1. GeTeSe (space group #88): r2SCAN+rVV10 net spin moment 0.0 μB/atom
2. NiB12 (space group R-3m): r2SCAN meta-GGA net spin moment 0.0 μB/atom
3. sodium manganese(III) oxide (NaMnO<sub>2</sub>) (space group #141): r2SCAN+U net spin moment 0.0 μB/atom
4. LuGa<sub>3</sub>O<sub>6</sub> (space group #15): r2SCAN+rVV10 net spin moment 0.0 μB/atom
5. titanium nickelide (TiNi) (space group #9): r2SCAN meta-GGA (remark: the magnetic order is undecided) net spin moment 0.0 μB/atom
6. Ti<sub>3</sub>Si (space group #63): r2SCAN meta-GGA net spin moment 0.0 μB/atom
7. ZnInTe (space group Pc): r2SCAN+rVV10 net spin moment 0.0 μB/atom
8. Sr3La2As4 (space group Pnma): r2SCAN meta-GGA net spin moment 0.0 μB/atom
9. Ba<sub>5</sub>Zr<sub>2</sub>P<sub>3</sub> (space group #14): r2SCAN meta-GGA net spin moment 0.0 μB/atom
10. V2FeIr (space group P-4m2): r2SCAN meta-GGA net spin moment 0.0 μB/atom
11. Na2MnO4 (space group Cmcm): r2SCAN+U (remark: the magnetic order is undecided) net spin moment 0.1 μB/atom
12. Cs2GeSi (space group P23): r2SCAN meta-GGA net spin moment 0.0 μB/atom